{"formula": "baddeleyite (zirconia)", "case": "(C_O–N_O) defect complex, charge 0, spin 1/2, on the O site with 4 Zr at a mean 2.21 Å and the O site with 3 Zr at a mean 2.09 Å, about C1 symmetry, nucleus: Zr with 6 O at 2.07 to 2.31 Å and 1 C at 2.41 Å, 3.69 Å from the atom with the most spin", "xc": "DFT-HSE06", "remark": "this charge is never the stable one; the isotropic part is numerically unsure by about 3 MHz; the isotropic part lacks core polarization", "smallest-magnitude principal value of the ⁹¹Zr hyperfine tensor [MHz]": -1.01, "zirconium-91 principal hyperfine coupling (intermediate in magnitude) [MHz]": -3.46, "zirconium-91 principal hyperfine coupling (largest in magnitude) [MHz]": -20.1}